DFT results

PET-MAD-S 1.6 (machine-learned potential) gives a neutral Ga vacancy (next to 3 P) in Ga4NP2Sb (P3m1) (32-atom cell, from the pure elements) a formation enthalpy of 1.07 eV.